DFT results

Ag<sub>2</sub>PtSr<sub>5</sub> [P-1, triclinic], Pd<sub>Pt</sub>, 1/4 substitution | PBEsol | density of states within about 0.4 eV of the Fermi energy: 0.593 states/eV per atom
Rh<sub>3</sub>Ta<sub>2</sub> [Fdd2, orthorhombic], V<sub>Rh</sub><sup>×</sup> (site 1 of 2), supercell size: 30 atoms | SOGGA | density of states within about 0.4 eV of the Fermi energy: 0.689 states/eV per atom
ordered InSbSe<sub>1.5</sub>Te<sub>1.5</sub> [P1, triclinic], Bi<sub>Te</sub> (site 3 of 3), 1/9 substitution | r²SCAN+D3(BJ) | density of states within about 0.4 eV of the Fermi energy: 0.261 states/eV per atom
Pt<sub>4</sub>RuLa<sub>7</sub> [Cm, monoclinic], Co<sub>Pt</sub> (site 4 of 4), 1/12 substitution | HSE06 | density of states within about 0.4 eV of the Fermi energy: 0.590 states/eV per atom
Pt3Pd5 [R-3m], Au substituting for Pd (site 3 of 3), 1 in 20 | PBEsol | density of states within about 0.4 eV of the Fermi energy: 1.592 states/eV per atom
InLa<sub>6</sub>Ge<sub>2</sub> [P-62m, hexagonal] | r²SCAN+SOC | density of states within about 0.4 eV of the Fermi energy: 1.002 states/eV per atom
Cu8Te3SeS4 [P1] | HSE06 | density of states within about 0.4 eV of the Fermi energy: 0.107 states/eV per atom
Cr [Im-3m], Sb substituting for Cr, 1 in 32 | MS-B86bl | density of states within about 0.4 eV of the Fermi energy: 0.654 states/eV per atom